Calculated properties

At the WC level, monoclinic PbCd₃TeSSe₂ (space group Cm) (remark: doubtful) shows a reciprocal of the direction-averaged inverse hole effective mass of 0.707 m_e.